First-principles data

At the r2SCAN+rVV10 level, AgN₂HO₆ (space group C2/c, No. 15) shows an energy of formation of -0.39 eV per atom. At the r²SCAN level, NpBa₂RbO₅ (space group Immm, No. 71) shows a net moment of 0.00 μB per atom. According to r2SCAN+rVV10 shifted to the HSE06 gap, NpCe₂K₂S₆ (space group C2/m, No. 12) has a computed onset above band gap of 0.03 eV, an onset of direct absorption at 10 per μm of 2.36 eV, a direct absorption at 589 nm of 0.00 per μm and an efficiency of an ideal solar cell 0.5 μm thick by direct absorption of 10.7 %. At the r2SCAN+rVV10 level, C₇H₆BrCl (space group Pna2₁, No. 33) shows a distance to the next valence band of 0.00 eV. According to r2SCAN + spin-orbit coupling, C₉H₇FO₂S (space group P-1, No. 2) has a valence spin splitting of 0.00 meV, a valence spin splitting coefficient α of 0.00 eV Å, a conduction spin splitting of 0.00 meV and a conduction spin splitting coefficient α of 0.00 eV Å. At the r²SCAN level, U₂PtS₄ (space group Fdd2, No. 43) shows a mean Bader charge (Pt) of -0.30 e, a mean Bader charge (U) of 2.10 e and a mean Bader charge (S) of -0.97 e. At the r2SCAN+U level, UTl₂RbBr₆ (space group R3, No. 146) shows a distance to the next valence band of its spin of 0.00 eV and a distance to the valence top of the other spin of 1.87 eV. According to r²SCAN, In₂ZnCoLa₆ (space group R-3, No. 148) has a plasma frequency of 1.97 eV, a rms Fermi velocity of 2.85 ×10⁵ m/s, a resistivity times mean free path of 39.1 ×10⁻¹⁶ Ω m², a lowest plasma frequency of 1.91 eV, a highest plasma frequency of 2.07 eV and a resistivity times mean free path along best axis of 34.7 ×10⁻¹⁶ Ω m².